PBEsol gives HfAu (P4/mmm) an intrinsic resistivity at 300 K of 20.9 μΩ cm.
r2SCAN predicts that PtIrMg4Si2 (P-6m2) has an intrinsic resistivity at 300 K of 8.4 μΩ cm.
PBEsol predicts that Zn3Cu2Ni (P4/mmm) has an intrinsic resistivity at 300 K of 5.1 μΩ cm.
r2SCAN gives Ta3W2Nb (P4/mmm) an intrinsic resistivity at 300 K of 13.9 μΩ cm.
r2SCAN predicts that WTiN (P31m) has an intrinsic resistivity at 300 K of 41.6 μΩ cm.
r2SCAN gives WHf2B2 (P4/mbm) an intrinsic resistivity at 300 K of 14.5 μΩ cm.
PBEsol predicts that ReHf (Pm-3m) (on the lattice of TiRe) has an intrinsic resistivity at 300 K of 3.0 μΩ cm.
r2SCAN gives GaPt2Mg (P4/mmm) an intrinsic resistivity at 300 K of 4.7 μΩ cm.
r2SCAN gives ordered Al0.25Ga0.75Y (P4/mmm) an intrinsic resistivity at 300 K of 23.4 μΩ cm.
PBEsol gives ordered Zr0.25Hf0.75C (Pmmm) an intrinsic resistivity at 300 K of 14.8 μΩ cm.
r2SCAN predicts that MoTa2Si2 (P4/mbm) has an intrinsic resistivity at 300 K of 42.8 μΩ cm.
PBEsol gives Zn3IrSc4 (P4/mmm) an intrinsic resistivity at 300 K of 37.0 μΩ cm.
r2SCAN gives ScZnGaAl (Pmmm) an intrinsic resistivity at 300 K of 8.5 μΩ cm.
r2SCAN predicts that ordered AgZn0.5Cd0.5 (I-4m2) (on the lattice of Ag2ZnIn) has an intrinsic resistivity at 300 K of 7.2 μΩ cm.
PBEsol gives CaPd2PAs (I4mm) an intrinsic resistivity at 300 K of 21.9 μΩ cm.
PBEsol gives ordered Ba0.75Sr0.25 (Pmm2) (remark: doubtful) an intrinsic resistivity at 300 K of 110.6 μΩ cm.
PBEsol gives In2NAs (P3m1) (+3% biaxial strain in the (10-10) plane) an intrinsic resistivity at 300 K of 59.9 μΩ cm.
PBEsol predicts that Au3Zn (P4/mmm) has an intrinsic resistivity at 300 K of 6.2 μΩ cm.
PBEsol predicts that Hf2GeSb3 (P-4m2) has an intrinsic resistivity at 300 K of 32.4 μΩ cm.
r2SCAN predicts that Ni3CuSn2 (P6/mmm) has an intrinsic resistivity at 300 K of 7.4 μΩ cm.
PBEsol gives InCu3Pd2 (P-62m) (on the lattice of Au2Cu3In) an intrinsic resistivity at 300 K of 8.8 μΩ cm.
Experiment gives TiB2 (P6/mmm) a resistivity of 9 μΩ cm (298 K). r2SCAN gives AlB2-type titanium diboride (remark: doubtful: two programs disagree under PBEsol) an intrinsic resistivity at 300 K of 6.7 μΩ cm.
r2SCAN predicts that Cu5Au (P-62m) has an intrinsic resistivity at 300 K of 3.2 μΩ cm.
r2SCAN gives NbWTa (Amm2) an intrinsic resistivity at 300 K of 11.5 μΩ cm.
r2SCAN predicts that MgSi (Pnma) has an intrinsic resistivity at 300 K of 43.2 μΩ cm.
r2SCAN predicts that Hf3NbCN3 (Immm) has an intrinsic resistivity at 300 K of 25.9 μΩ cm.
r2SCAN predicts that Mg2PtCu (Fm-3m) has an intrinsic resistivity at 300 K of 5.6 μΩ cm.
PBEsol predicts that ordered Mg0.5Zn0.5Zr (P4mm) has an intrinsic resistivity at 300 K of 43.6 μΩ cm.
r2SCAN gives Ru2Sc3Zn (P4/mmm) an intrinsic resistivity at 300 K of 11.3 μΩ cm.
PBEsol gives Zr3MoPd2Si3 (Amm2) (remark: doubtful) an intrinsic resistivity at 300 K of 98.0 μΩ cm.
r2SCAN gives Cu4RhTi (F-43m) an intrinsic resistivity at 300 K of 31.4 μΩ cm.
PBEsol gives Al3CuRu2W2 (P4mm) an intrinsic resistivity at 300 K of 51.3 μΩ cm.